| Crystal | Space group | System | Functional | Remark | Result |
|---|---|---|---|---|---|
| AgScSeTe | R-3m | at 1.5 GPa | DFT (LDA) | - | volume 22.9 A^3/atom |
| Cd5Hg3S8 (cadmium mercury sulfide) | P3m1 | -1% biaxial strain in the (0001) plane | hybrid DFT (HSE06) | - | theoretical direct gap Eg,dir 1.222 eV; energy relative to the unstrained structure 1.594 meV/atom; average in-plane stress (σxx + σyy)/2 (tensile > 0) -0.998 GPa |
| MoNbSSe3 | P3m1 | - | r2SCAN+D3(BJ) | - | E_form -0.91 eV per atom |
| Hg2Cd3S4Se | R3m | - | hybrid DFT (HSE06) | - | theoretical energy gap 0.77 eV |
| L12 Pt3Ti | Pm-3m | at 12 GPa | DFT (LDA) | - | mean density of states in a window of roughly ±0.2 eV centred on EF 0.427 states/eV per atom; average vF 2.722 10⁵ m/s |
| intermetallic AgInSn2 | P4/mmm | +6.75% shear strain between [100] and [001] | HISS | - | mean density of states in a window of roughly ±0.2 eV centred on EF 0.331 states/eV per atom; average vF 10.51 10⁵ m/s; shear stress σs 0.594 GPa |
| KNaAu2Se2 (potassium sodium gold selenide) | Amm2 | - | DFT (LDA) | doubtful: it includes the strain energy of another functional's geometry | E_form -0.56 eV per atom |
| Al3PAsSb | P3m1 | - | DFT-PBEsol | - | frequency of the lowest Γ-point optical mode (negative values denote imaginary frequencies) 53.06 cm⁻¹; orientation-averaged phonon thermal conductivity at 300 K 26.57 W/m·K; lattice thermal conductivity κ⊥ (normal to c) at 300 K 30.84 W/m·K; c-axis lattice thermal conductivity at 300 K 18.04 W/m·K; average lattice thermal conductivity of the isotopically pure crystal at 300 K 26.81 W/m·K |
| SnP3 (tin phosphide) | Pmm2 | on the lattice of SnAs3 | HSEsol | - | mean density of states in a window of roughly ±0.2 eV centred on EF 0.270 states/eV per atom |
| Föppl-structure LiO | - | +2% biaxial strain in the (11-20) plane, other dimensions held | BEEF-vdW | - | energy relative to the unstrained structure 2.921 meV/atom; average in-plane stress (σxx + σyy)/2 (tensile > 0) 3.296 GPa |
| CaLa2ZrO6 | R3 | - | hybrid DFT (HSE06) | - | theoretical direct gap Eg,dir 6.191 eV |
| intermetallic Zr4PdHg | P4/mmm | - | hybrid DFT (HSE06) | - | mean density of states in a window of roughly ±0.2 eV centred on EF 0.593 states/eV per atom |